Calculated properties

Formula  Symmetry  Case  Method  Result  experiment
BaSc2Se4O12  P-1  -  HSE06  a-axis lattice constant 5.364 angstrom; lattice parameter b 7.230 angstrom; lattice constant c 7.976 angstrom; density ρ 3.967 g/cm^3; average nearest-neighbor distance 1.785 angstrom  -
K2NiF4-type La2NiO4  -  -  r²SCAN  a-axis lattice constant 3.885 angstrom; lattice constant c 12.49 angstrom; density ρ 7.059 g/cm^3; average nearest-neighbor distance 2.130 angstrom; minimum distance from O to its nearest neighbors 1.942 angstrom; longest O–neighbour distance in the first coordination sphere 2.328 angstrom  a = 3.855, c = 12.652 Å (K2MgF4 type); La2NiO4 (Fmmm): density 7.02 g/cm³ (powder, 298 K, from literature cell parameters, X-ray density)
CdAl4SbAs3Se  Pm  +2.25% biaxial strain in the (100) plane  HSE06  a-axis lattice constant 7.058 angstrom; lattice parameter b 4.220 angstrom; lattice constant c 17.57 angstrom; density ρ 4.138 g/cm^3; average nearest-neighbor distance 2.508 angstrom; minimum distance from Cd to its nearest neighbors 2.644 angstrom  -
Cu6MoO8  Pm-3  -  r²SCAN  a-axis lattice constant 5.449 angstrom; density ρ 6.212 g/cm^3; average nearest-neighbor distance 1.954 angstrom; minimum distance from Mo to its nearest neighbors 2.143 angstrom; longest Mo–neighbour distance in the first coordination sphere 2.143 angstrom  -